{"compound": "ScAlO3", "space_group": "Pm-3m", "method": "r2SCAN+rVV10", "electron band mass [m_e]": 0.63}
{"compound": "GdLaO2Se", "space_group": "P3m1", "system": "in the LaGdO2S lattice", "method": "DFT-PBE", "highest spin magnetic moment among all atomic sites [μ_B]": 6.768}
{"compound": "Li2GdCu9", "space_group": "P4/mbm", "method": "PBE+U", "average volume per atom [Å^3/atom]": 14.3}
{"compound": "Mg5S3Se2", "space_group": "R3m", "method": "PBEsol+D3", "ΔE_f [eV atom⁻¹]": -1.39}
{"compound": "SbAsF6", "space_group": "Pm", "method": "PBE+D3(BJ)", "remark": "doubtful", "unit-cell parameter a [Å]": 4.435, "first-shell F bond distance (max.) [Å]": 2.009}
{"compound": "Ge2C3", "space_group": "R-3m", "system": "at 1.5 gigapascals", "method": "DFT-r2SCAN", "average DOS within approximately ±0.2 eV of the Fermi level [states/eV per atom]": 0.156}
{"compound": "TaNbN2", "space_group": "P2/m", "system": "at 12 GPa", "method": "DFT (LDA)", "first-shell Nb bond distance (max.) [Å]": 2.195, "ΔV/V [%]": -3.072}
{"compound": "Ni2RuSi6", "space_group": "P-3m1", "system": "ε_biax = +2.4% in the (0001) plane", "method": "DFT-PBEsol", "average volume per atom [Å^3/atom]": 14.0}
{"compound": "Ge2Au2Te5", "space_group": "P-3m1", "method": "r2SCAN+rVV10", "remark": "doubtful: it includes the strain energy of another functional's geometry", "ΔE_f [eV atom⁻¹]": -0.02}
{"compound": "BiPS4", "space_group": "I-4", "method": "HSE03", "computed E_gap [eV]": 1.35}
{"compound": "CoCl2", "system": "sheet, +1.5% uniaxial strain along a shortest lattice vector", "method": "DFT-r2SCAN", "remark": "without LO-TO splitting", "highest Γ-point phonon frequency [1/cm]": 263}
{"compound": "Rh2LaB2C", "space_group": "I4/mmm", "system": "in the LaNi2B2C lattice", "method": "DFT-PBEsol", "average DOS within approximately ±0.2 eV of the Fermi level [states/eV per atom]": 0.346}
{"compound": "Zn4PtMn3", "space_group": "Cmmm", "system": "magnetic ordering: ferromagnetic", "method": "DFT-PBEsol", "average DOS within approximately ±0.4 eV of the Fermi level [states/eV per atom]": 0.647, "spin polarization near the Fermi level [%]": -44.80, "highest spin magnetic moment among all atomic sites [μ_B]": 2.999}
{"compound": "SbScAl2O6", "space_group": "R3", "method": "SevenNet-0 (machine-learned potential)", "G_Hill [GPa]": 75.71, "VRH-averaged elastic modulus E [GPa]": 192.7, "C11 [GPa]": 287.2, "C12 [GPa]": 127.5, "C13 [GPa]": 64.53, "C33 [GPa]": 214.4}
{"compound": "ordered Sn0.25Ge0.75", "space_group": "P-4m2", "method": "r2SCAN+rVV10", "bulk modulus B_0 [GPa]": 63}
{"compound": "Sn4S2TeSe", "space_group": "Pm", "system": "+2.4% biaxial strain in the (001) plane", "method": "mBJ", "remark": "doubtful", "electron band mass [m_e]": 0.37}